Calculated properties

GaDy$_3$O$_6$ [Cmc2$_1$, orthorhombic]
functional: r2SCAN
bulk modulus: 157 GPa

RhScSi [Pnma, orthorhombic]
functional: r2SCAN+rVV10
formation enthalpy: -1.18 eV per atom

NaCuS2 [Pnnm]
functional: r2SCAN+rVV10
formation enthalpy: -0.63 eV per atom

Li4Cr2Ti3V3O16 [P1]
functional: r2SCAN+U
computed band gap E$_g$: 1.06 eV

Ir$_8$SnNi$_7$La$_{16}$O$_{48}$ [P-1, triclinic]
functional: r2SCAN+U
average volume per atom: 12.5 Å³/atom

MoCr$_7$Cs$_{24}$O$_{28}$ [P1, triclinic]
functional: HSE06
formation enthalpy: -1.69 eV per atom

Cr3(PO4)2 [P21/c], (10-2) surface
functional: r2SCAN+U+rVV10
surface energy per unit area: 0.92 J m⁻²

LaZrSbO6 [P312], (11-22) surface
functional: r2SCAN
remark: about 0.5 eV more on a face of like energy
electron affinity (semilocal DFT): 2.91 eV
ionisation potential from a semi-local functional: 6.89 eV

Mo$_2$ThSi$_2$C [P4/mmm, tetragonal]
functional: r2SCAN
average volume per atom: 16.0 Å³/atom

Hf$_{15}$LaN$_8$ [Imm2, orthorhombic]
functional: r2SCAN
density: 12.78 g/cc
decomposition energy (negative if stable): 110 meV/atom
cohesive energy of the solid: 6.98 eV per atom
N(E$_F$): 0.44 per eV per atom

cubic zinc monosulfide, (100) surface, slab: large
functional: learned potential, on a structure that it relaxed and DFT didn't
ΔE_H* (MLFF energy and relaxation, not DFT-relaxed): 1.51 eV

Y6As5Te [C2/m], (131) surface
functional: r2SCAN+rVV10
surface energy per unit area: 0.84 J m⁻²

Zr$_3$O$_3$N$_2$ [Cmcm, orthorhombic], $\mathrm{Zn_{i}}$ center
functional: the study of a defect (r2SCAN, against HSE06's band edges)
defect formation enthalpy at mid-gap E$_F$ under the growth conditions most favourable to the defect: 1.11 eV
formation energy of the interstitial with the Fermi level at midgap, referenced to the pure element: 1.11 eV

V$_3$LaO$_9$ [P2$_1$/m, monoclinic]
functional: r2SCAN
shear modulus G: 21 GPa
Young's modulus E: 59 GPa

AlZnSbTe [Pmn2$_1$, orthorhombic], (010) surface, against: TiO2
functional: r2SCAN+rVV10
ionisation potential from a semi-local functional: 4.92 eV
electron affinity (semilocal DFT): 3.15 eV

GdB [Cmcm, orthorhombic]
functional: r2SCAN+rVV10
area-normalized exfoliation energy: 114.93 meV/Å²

Ga3AlN4 [Pm], (011) surface
functional: r2SCAN+rVV10
surface energy per unit area: 2.23 J m⁻²

As2CdGeK [#2]
functional: r2SCAN+rVV10
formation enthalpy: -0.39 eV per atom

NiZnTe$_3$O$_8$ [C2, monoclinic]
functional: HSE06
maximum magnetic moment on an individual atom: 1.72 μ_B
saturation magnetisation μ_0M_s: 0.00 T
energy of the lowest non-ferromagnetic order relative to the ferromagnetic state: -4 meV per magnetic atom

CaCu2Si [P63/mmc], (10-13) surface
functional: r2SCAN
surface energy per unit area: 1.15 J m⁻²

Sr2CaWO6 [P21/c]
functional: r2SCAN
formation enthalpy: -3.06 eV per atom

ZrCoGa5 [P4/mmm]
functional: PBEsol
shear modulus G: 63 GPa
Young's modulus E: 162 GPa

CdBa$_2$Te$_3$ [Pnma, orthorhombic]
functional: HSE06
computed band gap E$_g$: 2.20 eV

Mo$_6$Cs$_{10}$N$_{15}$ [R-3c, rhombohedral]
functional: r2SCAN
elongation of the equilibrium morphology: 1.039
flatness of the Wulff polyhedron: 1
area fraction of the dominant facet family in the Wulff shape: 58 %
mean specific surface energy of the Wulff polyhedron: 0.51 J m⁻²
5 nm particle formation energy: -0.505 eV per atom
sphericity of the Wulff shape: 0.92

double perovskite SFWO
functional: r2SCAN+U
computed minimum direct band gap: 1.65 eV
computed electronic band gap E$_g$ with SOC included: 1.58 eV

Ca2GeO4 [Imma], (001) surface
functional: DD-RSH-CAM, as a correction to r2SCAN+rVV10
remark: about 1.3 eV less on a face of like energy
DD-RSH-CAM ionization potential: 8.14 eV
electron affinity χ calculated with DD-RSH-CAM: 1.36 eV

InAuZr [F-43m, cubic]
functional: r2SCAN
total magnetic moment per atom: 0.00 μB per atom

KNaGdNbO5 [P4/nmm]
functional: HSE06
computed minimum direct band gap: 4.73 eV
computed electronic band gap E$_g$ with SOC included: 4.72 eV

Zr$_2$Hf$_3$Si$_4$ [P2$_1$/c, monoclinic]
functional: r2SCAN
average volume per atom: 18.0 Å³/atom

Mo$_6$NaSe$_8$ [R-3, rhombohedral]
functional: LDA
bulk modulus: 61 GPa

Ga$_2$CuLiSe$_4$ [I-4, tetragonal], (100) surface
functional: r2SCAN
surface energy per unit area: 0.56 J m⁻²

SnRh$_4$Sb [Cmcm, orthorhombic]
functional: r2SCAN
total magnetic moment per atom: 0.00 μB per atom